crystal & system & functional & remark & favored charge state with the Fermi energy at the 4H-SiC VBM [e] & thermodynamically stable charge state with the Fermi level at the 4H-SiC CBM [e] \\
\hline
V on Si's site near the interface of nitrided SiO2 on the polar faces of 4H-SiC & 4H-SiC (0001) Si-face/SiO$_2$ after nitridation, interface 1, 3.1 Å into the 4H-SiC & HSE06 & one site in one model; shallow levels aren't counted & 1 & -1 \\